First-principles data

crystal, system, functional, remark, segregation energy from the film's middle (negative if favorable) [eV per Al]
isolated slab with 6 metal-atom layers built from bulk ferroelectric Pca21 ZrO2 in the (001) orientation, "polar axis c, 1×2 cell, with 2 × (OH⁻ added on the positive face and H⁺ added on the negative face), doped with 2 Al for Zr and 1 O vacancy per 53 Å² cell, dopants in the outermost cation layer at the polarization's negative face", LDA on r2SCAN+rVV10 geometries, the same calculation in r2SCAN+rVV10 missed its lab check; includes a lasting rearrangement of the host; the doped film is only metastable with the dopants in the middle, -1.030
a free-standing (101) film of 6 cation layers cut from tetragonal (P42/nmc) HfO2, "indexed on a 3.6 × 3.6 × 5.2 Å cell, bare, doped with 1 Al for Hf and 1 interstitial H per 45 Å² cell, dopants in the second cation layer", r2SCAN on r2SCAN+rVV10 geometries, the same calculation in r2SCAN+rVV10 missed its lab check; the doped film is only metastable; the doped film is only metastable with the dopants in the middle, -0.452